Simulation summary

r2SCAN+rVV10 run on cubic MgRuCoGe [F-43m], (110) surface, 18.8 Å thick finished: work function Φ = 4.32 eV
HSE run on tetragonal Ni₄InSn₆ [I-42m], (100) surface, 10.1 Å thick (remark: doubtful: it includes the strain energy of another functional's geometry) finished: surface energy σ = 0.81 J/m²